[ωB97X-D3(BJ)] the reactant complex of the gas-phase reaction Si(OCH3)3(CH2CH2CH3) + Si(CH3)(OSiH3)3 → Si(CH3)(OCH3)2(CH2CH2CH3) + Si(OCH3)(OSiH3)3, singlet; second reactant: a molecular model of a methyl; surface modeled: a low-k organosilicate: entropy difference ΔS vs. free reactants (298 K, 1 bar) = -196.3 J/(mol K), net charge of the first reactant fragment from Hirshfeld population analysis = 0.08 e
[ωB97X-D3(BJ)] pre-reaction complex of the gas-phase protolysis ScCl3 + H2O2 → Sc(OOH)Cl2 + HCl, singlet: entropy difference ΔS vs. free reactants (298 K, 1 bar) = -145.1 J/(mol K), net charge of the first reactant fragment from Hirshfeld population analysis = -0.21 e
[ωB97X-D3(BJ)] pre-reaction complex of the gas-phase silylation ScBr3 + SiH2Cl2 → Sc(SiHCl2)Br2 + HBr, singlet: entropy difference ΔS vs. free reactants (298 K, 1 bar) = -152.2 J/(mol K), scandium–chlorine interatomic distance for the additional bond joining the reactants = 2.56 Å, bond order (Mayer) of the additional Sc···Cl bonding interaction between the reactants = 0.42, net charge of the first reactant fragment from Hirshfeld population analysis = -0.25 e
[ωB97X-D3(BJ)] prereaction complex for the ligand exchange ScBr3(g) + SiH2Cl2(g) → ScBr2Cl(g) + SiH2BrCl(g), singlet: entropy difference ΔS vs. free reactants (298 K, 1 bar) = -152.4 J/(mol K), net charge of the first reactant fragment from Hirshfeld population analysis = -0.25 e